First-principles data

## cubic Y2O3 (space group Ia-3), F on O's site next to a vacancy of O, charge +1, atom: O with 4 Y at 2.22 to 2.32 Å, 2.9 Å from the defect
r2SCAN ΔSCF results
remark: such values missed their lab check
O 1s BE shift vs. pristine crystal: 0.38 eV
initial-state term of ΔEB(O 1s) (defective minus perfect crystal): 0.45 eV
ΔEB(O 1s) due to final-state effects (vs. the pristine host): -0.07 eV

## amorphous TiO2 with 4.1 OH per nm², HfCl4 adsorbed on a full inhibitor layer of butanethiol (bound by BuSH + OH* → C4H9S* + H2O; 2.7 per nm²), 1.46 nm² cell, gas at 10 Pa
transition-state theory on optB88-vdW//r2SCAN+rVV10 results
remark: not checked against measurements; one patch of a glass that a learned potential made; with estimated vibrations
log10 θ_mol,eq (fractional, non-reactive) at 250 °C: 0.0

## Si(001)/Si4O5N2 system, Si dangling bond (backed by three Si, a model of the Pb1 centre) with added OH near the interface, distance from interface 2 into the Si: 1.1 Å
r²SCAN results
remark: one site in one model; this method missed its lab check
length of the O-H bond, charge 0: 0.970 Å
harmonic O-H stretch frequency at charge 0: 3551 cm-1
fundamental O-H stretch frequency (anharmonic), charge state 0: 3289 cm-1
harmonic O-D bond-stretching wavenumber, charge state q = 0: 2585 cm-1
O-D local vibrational mode (LVM) frequency with anharmonic correction, charge state 0: 2446 cm-1

## polar orthorhombic (Pca21) Hf0.75Zr0.25O2, stress-free, one Hf24Zr8O64 SQS, homogeneous ferroelectric reversal, oxygen shifting across the cation planes via the Pbcm phase
r2SCAN+rVV10 results
VTS per cation: 32.45 Å^3
computed Eg (at the transition state): 4.79 eV

## Al_Hf point defect in a-HfO2 sandwiched by Ru(0001) contacts, N = 10.5×10¹³ cm⁻², 2.6 Å from the electrode's outermost plane at interface 1, site with 5 O and 3 Ru bonds
HSE results
remark: one site in one model; includes another atom's leaving its site; includes a wider rearrangement of the stack; run without spin; a hybrid's energy for a metal is a doubtful reference; not checked against measurements
formation enthalpy at the electrode's Fermi energy, relative to fcc Al and hcp Hf metals: 1.33 eV

## the reaction RhCl(CO)* → RhCl* + CO* on Rh(111) precovered with 6.0 CO per nm², 1.01 nm² cell
RPBE//rev-vdW-DF2 results
remark: only an estimate, as no saddle converged
reaction barrier measured from the adsorbed reactant: 0.86 eV
ETS(covered) − ETS(clean), both relative to the gas phase: 0.86 eV

## amorphous oxide of In and Ga in the atomic ratio 3:1, In atom (bonded to 5 O; to 6 O without the defect; 2.04 Å from the defect) at an O vacancy holding one H (charge -1; as H on metal; the missing O was bonded to 1 In and 2 Ga; nearest metals Ga at 1.7 Å, Ga at 1.9 Å, In at 2.0 Å, In at 3.2 Å and Ga at 3.2 Å)
r²SCAN results
remark: such values missed their lab check, which had only other elements; a learned potential made the glass; it may ionize in a larger cell; metals trap two of the electrons, and in HSE06 such forms are almost never as stable as charge +1; the sign means little, as η is near 1
C_Q(¹¹⁵In): -111 MHz
electric-field-gradient (EFG) asymmetry η: 0.95

## dissociation of adsorbed SiF2I into SiFI* and F* on Si-terminated t-MoSi2(112) (tetragonal)
optB88-vdW//rev-vdW-DF2 results
remark: the same calculation in rev-vdW-DF2 missed its lab check; only an estimate, as no saddle converged
reaction barrier measured from the adsorbed reactant: 0.40 eV

## alpha-Ga2O3 (space group R-3c), Sb on Ga's site, neutral
GGA-PBEsol results
Sb-O bond length (3 nearest O atoms): 2.15 Å
radial force constant kr between Sb and each of its 3 nearest O neighbours: 5.2 eV/Å²
distance from Sb to each of its 4th through 6th closest O neighbors: 2.26 Å
Sb–O stretching force constant for the 4th to 6th nearest O atoms: 2.1 eV/Å²

## aqueous half-reaction [MoO3Cl]⁻ + 2 H2O + H⁺ + e⁻ ⇌ [MoOCl(OH)3(H2O)]⁻
PBE0-D3(BJ)/SMD//B3LYP-D4 with 12 explicit outer waters results
remark: the method's mean absolute error on like measurements is 0.19 V
standard reduction potential vs. SHE: 0.09 V

## bare Mo(110), reaction MoCl5 → MoCl4* + Cl* at a full inhibitor layer of acetic acid (bound by AcOH → C2H3O* + O* + ½ H2; 3.9 per nm²), 1.54 nm² cell
r2SCAN+rVV10 results
remark: not checked against measurements; from a constrained structure, not a true saddle
ETS − E(separated reactants): -2.64 eV

## 4H-SiC (space group #186), Hf_C, 4H polytype, C(h) site, neutral, Hf relaxed off-site into an interstitial-vacancy-like configuration
GGA-PBEsol results
remark: from a small supercell, whose images affect the defect strongly; rough, as it relaxed to another structure than r2SCAN's; that move may be an artifact of one k-point; rough, as its distortion may be an artifact of one k-point
2nd shortest Hf–C distance, counting neighbors of Hf and of its unrelaxed position: 2.44 Å
k_stretch(Hf–C) for the 2nd nearest C neighbouring Hf or its starting site: 3.0 eV/Å²
hafnium–carbon separation (3rd closest C atom neighbouring Hf or its initial position): 2.46 Å
radial force constant for the 3rd shortest Hf–C contact (counting C atoms neighbouring Hf or its unrelaxed site): 2.5 eV/Å²
interatomic distance between Hf and the 4th nearest of the silicon atoms neighboring it or its starting position: 2.72 Å
Hf–Si stretching force constant for the 4th nearest Si among the neighbors of Hf and of its initial site: 4.7 eV/Å²

## Si diffusion along the Σ9 (221)[1-10] symmetric tilt grain boundary in fcc Al
r²SCAN results
remark: this method missed its lab check
segregation energy referenced to the solute's lowest-energy site in bulk Al (negative values favor segregation): -0.25 eV

## amorphous In-Ga-Zn oxide (In:Ga:Zn = 5:1:6), In atom (neighbours O at 2.11, 2.15, 2.16, 2.17, 2.25 and 2.29 Å; nearest metal Zn at 2.95 Å), defect-free, quenched sample 2
r²SCAN results
remark: not checked against measurements; a learned potential made the glass
initial-state In 1s binding energy relative to the average for indium in the defect-free film: -0.08 eV

## perovskite SrHfO3 with 1 Hf vacancy and 2 O vacancies in 8 formula units, lowest arrangement found, stress-free, space group P1
GGA-PBEsol results
remark: not checked against measurements
frequency of the lowest optical mode at Γ in the 37-atom cell without LO-TO splitting: 43 cm-1
Gamma-point frequency of the top optical branch (37-atom cell, nonanalytic term omitted): 812 cm-1

## wurtzite GaN with Zn on 6.25% of the cation sites and compensating vacancies on 2.08% of the N sites, stress-free, one quasi-random Ga45Zn3N47 cell
HSE results
remark: not checked against measurements
thickness-extensional coupling factor squared, k_t²: 1.8 %

## monoclinic HfO2 (space group #14), Ti_Hf–F_i complex, most favourable atomic arrangement for each defect charge
r²SCAN results
remark: not checked against measurements
relaxation volume in charge state -2 with the Fermi level at the valence band maximum: 2.8 Å^3
relaxation volume (charge state -2, electron reservoir at the CBM): 1.1 Å^3

## polar orthorhombic (Pca21) HfO2 with Gd on 12.5% of the cation sites and Nb on 12.5% of the cation sites, stress-free, one Hf24Gd4Nb4O64 SQS, homogeneous ferroelectric reversal, oxygen shifting across the cation planes via the Pbcm phase
r2SCAN+rVV10 results
remark: this method missed its lab check; real films switch at far lower fields
intrinsic switching field from the maximum slope of the energy path, forward: 15.5 MV/cm
ideal coercive field from the steepest point of the switching energy profile, backward: 15.8 MV/cm

## InGaZnO4 (space group P2/m), Si on Ga's site next to interstitial O, Ga and Zn ordered in rows, charge +1, C1 but nearly Cs symmetry, local vibrational mode: the highest of 4, mainly a stretch of O-O
r²SCAN results
mode kinetic energy fraction on O at 1.44 Å from the defect's O: 0.51
fractional contribution of the defect's oxygen atom to the kinetic energy of the mode: 0.47

## GaN:Ge with compensating cation vacancies, layered hexagonal with the layers fixed flat, cation-site fractions 12.5% Ge and 4.17% vacant, zero external stress, random alloy modelled by one Ga40Ge6N48 SQS
r2SCAN+rVV10 results
remark: not checked against measurements
energy difference from the wurtzite phase, E − E_wurtzite: 424.1 meV per formula unit

## amorphous oxide of In and Ga in the atomic ratio 1:5, O atom (bonded to 3 Ga at 1.84 to 2.07 Å), pristine, quenched model 1
LAK on r2SCAN geometries results
remark: such values missed their lab check; a learned potential made the glass
oxygen-17 quadrupolar coupling C_Q: -3.61 MHz

## a regular As-As bond near the interface of Al2O3 on As-terminated In0.5Ga0.5As(001), 1.2 Å into the In0.5Ga0.5As from interface 2, the lower As-terminated (001) face of In0.5Ga0.5As against Al2O3, total charge 0, reaction: As-As + H2O → As-OH + H-As
RPBE results
remark: one path at one site in one model; an end point may not be fully relaxed; a doubtful saddle; no saddle lies above both ends; more than one step, with one saddle converged; not checked against measurements
activation energy of the reverse reaction: 0.00 eV

## a-Al2O3 (7.2 OH/nm²), reaction butanal → butanal* (bound by its C and its O), A = 1.11 nm² per cell
r2SCAN+rVV10 results
remark: one patch of a glass that a learned potential made; the slab has a lower form
atoms-in-molecules (AIM) charge of the reacting Al atom at the transition state: 2.60 e
atoms-in-molecules (AIM) charge of the reacting C atom at the transition state: 0.97 e

## the gas-phase dissociation RuH2(CO)3 → RuH(CO)3 + H
B2GP-PLYP-D3(BJ)//ωB97X-D3(BJ) results
remark: not checked against measurements
bond dissociation energy D_0: 2.94 eV

## reaction Ta(NH3)Cp(CO)2* → Ta(NH3)Cp(CO)* + CO* on N-terminated ε-TaN(10-11)
rev-vdW-DF2 results
remark: this method puts whole depositions too far uphill; a bond is so stretched that an adsorbate may be little more than its pieces; a pose with a barely broken bond is lower
energy of reaction with all species adsorbed separately: -0.46 eV

## gaseous NbF2Cl2, name: dichlorodifluoroniobium
ωB97M-V//ωB97X-D3(BJ) results
remark: not checked against measurements; a ground state's spin is unsure
adiabatic electron affinity: 2.00 eV
E(neutral) − E(anion) at the anion's equilibrium geometry: 2.60 eV

## SiHCH3* → SiCH3* + H* on the Si-terminated NiSi2(111) surface
harmonic transition-state theory on rev-vdW-DF2 results
remark: this method missed its lab check on barriers
log10 of the rate constant of the forward reaction in s⁻¹ at 200 °C: 9.1
log10 of the rate constant of the forward reaction in s⁻¹ at 300 °C: 9.8
log10 of the rate constant of the forward reaction in s⁻¹ at 400 °C: 10.2
log10 of the reverse reaction rate per site in s⁻¹ at unit coverages and 300 °C: 9.5

## Al3Lu (space group Pm-3m), Lu on Al's site
RPBE + dilute-defect thermodynamics results
remark: not checked against measurements
Arrhenius formation energy at 300 °C at exact stoichiometry: 1.92 eV
Arrhenius formation energy at 300 °C in Al-rich material (0.2 at.% excess Al): 3.30 eV
Arrhenius formation energy at 300 °C in Lu-rich material (0.2 at.% excess Lu): 0.00 eV

## aqueous [Ru(C4H4O6)(H2O)4]⁺, octahedral, doublet, ligand bound by 1 alcohol O and 1 carboxyl O, protonated at alcohol O and carboxyl O; ligand, in any protonation state: L-tartrate
ωB97M-V/SMD//B3LYP-D4 with 12 explicit outer waters results
total charge on the outer waters from IAO population analysis: 0.45 e

## gaseous ZnMe2(NMe3)⁺, doublet, cation of: dimethyl(trimethylamine)zinc
ωB97X-D3(BJ) results
highest Hirshfeld spin population on one methyl ligand: 0.69
Hirshfeld spin population on the trimethylamine ligand: 0.01

## amorphous oxide of Ga and Zn in the atomic ratio 5:1, Ga atom (neighbours O at 1.78, 1.84 and 1.85 Å; H at 1.61 Å; nearest metal Ga at 2.80 Å; 1.61 Å from the defect) at an O vacancy holding two H (charge 0; as two H on metals; the missing O was bonded to 3 Ga; nearest metals Ga at 1.6 Å, Ga at 2.0 Å, Ga at 2.1 Å, Ga at 3.5 Å and Ga at 3.5 Å)
r²SCAN results
remark: such values missed their lab check; a learned potential made the glass
gallium-71 quadrupolar coupling C_Q: -18.6 MHz
electric-field-gradient (EFG) asymmetry η: 0.34

## gas-phase reaction Te(vinyl)2 → Te(vinyl) + vinyl
PBE0-D3(BJ) results
r(Te-C), leaving ligand, reactant geometry: 2.090 Å
overall Wiberg-Mayer bond order between the leaving ligand and the rest of the complex: 1.01
reciprocal of the compliance constant of the bond that breaks: 241 N/m
Q_Bader(L), L = leaving ligand, reactant geometry: -0.30 e
ΔE_elec for dissociation into unrelaxed fragments: 298 kJ mol⁻¹